Calculations on the unimolecular gas-phase decomposition of Pd(OH)2 to Pd(OH) + OH with r2SCAN-D4//ωB97X-D3(BJ) (remark: not checked against measurements) yield a bond cleavage energy at 0 K of 2.87 eV.

With HSE06-D3//r2SCAN+rVV10, we obtain for SiF2 adsorbed on hydroxylated monoclinic HfO2(-111), with 2.3 terminal OH and 2.3 bridging OH per nm² (coverage 0.76 per nm², intact) (remark: not checked against measurements) an E_slab+ads − E_slab − E_ads,free of -2.21 eV.

With ωB97M-V//ωB97X-D3(BJ), we obtain for the gas-phase dissociative electron attachment e⁻ + IrCp(CO)(NCMe) → Ir(CO)(NCMe) + Cp⁻ (NCMe: acetonitrile) (remark: not checked against measurements) a reaction threshold energy from thermochemistry at 0 K of 1.27 eV.

Calculations on O vacancy in monoclinic HfO2(010) stack with TiN(001) electrodes and 3.7 extra O per nm² (site in the monoclinic-phase HfO2 film with 4 Hf bonds, 4.3 Å from the electrode's outermost plane at interface 1, 9.4×10¹³ cm⁻²) with HSE06 (remark: one site in one model; includes a wider rearrangement of the stack; not checked against measurements) yield a formation energy with E_F at the electrode Fermi level, relative to O2 molecules of 5.44 eV, a scavenging energy to move this site's O into the electrode (negative if favourable), on an inner site of the electrode's N, which is pushed towards the interface or into it of 6.46 eV, an oxygen scavenging energy of this site, with the O filling an existing N vacancy of the electrode (negative = favorable) of 1.63 eV and a ΔE for O transfer from this site to the nearest interface (negative = exothermic) of 3.28 eV.